[Ba(HO₂)(H₂O)₈]⁺ cation in water, capped square antiprismatic, singlet, ligand bound by 1 O, protonated at O; ligand, in any protonation state: peroxide / B3LYP-D4/C-PCM with 12 explicit outer waters / mean bond length from Ba to the ligand's O: 2.793 Å / mean bond length from Ba to water: 2.914 Å / number of hydrogen bonds donated to the outer waters: 15 / number of hydrogen bonds accepted from the outer waters: 8